DFT results

1. α-cristobalite SiO2(101) with 4.9 single silanols per nm², reaction Sn-O-H* + SiCl4 → Sn-O-SiCl3* + HCl (next cycle's ligand exchange; following O-H* + SnCl4 → O-SnCl3* + HCl and then O-SnCl3* + H2O → O-SnCl2(OH)* + HCl and then O-SnCl2(OH)* + H2O → O-SnCl(OH)2* + HCl and then O-SnCl(OH)2* + H2O → O-Sn(OH)3* + HCl; the grafted Sn is bonded to one O and one OH of the surface), 1.63 nm² cell: r2SCAN+rVV10 (remark: not checked against measurements; the starting surface has a lower form) binding energy of the reactant to the surface (negative if bound) -0.53 eV, final-state energy with the by-product desorbed, referenced to the isolated reactants -0.60 eV, overall reaction energy at the most favourable site found (isolated reactants → isolated products) -0.66 eV, energy change on going from infinitely separated reactants to surface-bound products, before any desorb -0.91 eV, volatile by-product desorption energy 0.30 eV